DFT results

crystal; space group; system; functional; result
NbZr4C2N3; R3m, rhombohedral; Sn(Zr) defect (site 2 of 4), 25% Sn; r2SCAN+SOC; density of states within about 0.4 eV of the Fermi level 0.197 states/eV per atom
(001)-oriented BiPtSb surface; P213, cubic; 9.9 Å film; GAM; density of states within about 0.2 eV of the Fermi level 0.434 states/eV per atom
Cu5Pt; P4/mmm, tetragonal; -; optPBE-vdW; volume 12.9 Å³ per atom
AlCu2Co3Ni6; Immm, orthorhombic; -; MACE-MPA-0 (machine-learned potential); "shear modulus (Hill average) 87.30 GPa; Young's modulus (Hill average) 225.9 GPa; highest zone-centre vibration of the computed cell 315.9 cm⁻¹; energy of mixing from Ni6Cu5Al and Ni6Co5Al in the Immm structure 32.80 meV/atom; Poisson's ratio (Hill average) 0.293; longitudinal speed of sound in a polycrystal 5.968 km/s"